{"formula": "MnFe4Co4Ni", "sg": "P4mm, No. 99", "case": "uniaxial strain ∥ [110]: +3%", "xc": "GAM", "net moment [μB per atom]": 2.13}
{"formula": "NpAsTe", "sg": "P4/nmm, No. 129", "case": "uniaxial [001] strain of +3%, laterally clamped", "xc": "LDA", "net moment [μB per atom]": 1.19}
{"formula": "BaIrAlO6", "sg": "P-31m, No. 162", "xc": "GGA-PBEsol", "net moment [μB per atom]": 0.02}
{"formula": "TlCrF6", "sg": "R-3, No. 148", "xc": "HSE", "net moment [μB per atom]": 0.38}
{"formula": "CoAl2", "sg": "I4/mmm, No. 139", "case": "fixed RuAl2 cell", "xc": "GGA-PBEsol", "net moment [μB per atom]": 0.08}
{"formula": "Ti2MnSe3S3", "sg": "Cm, No. 8", "xc": "r2SCAN-L", "net moment [μB per atom]": 0.33}
{"formula": "BiFe2F9", "sg": "P321, No. 150", "case": "fixed BiCo2F9 cell", "xc": "HSE", "net moment [μB per atom]": 0.83}
{"formula": "VSnPt2S8", "sg": "P3m1, No. 156", "xc": "optPBE-vdW", "net moment [μB per atom]": 0.09}